{"formula": "In1 P1", "case": "niobium on the indium site, q = +2", "xc": "DFT-PBEsol", "remark": "from a small supercell, whose images affect the defect strongly", "Nb–P interatomic distance (4 closest P neighbours) [Å]": 2.40, "force constant k of the Nb–P stretch (4 nearest P atoms) [eV/Å²]": 9.0}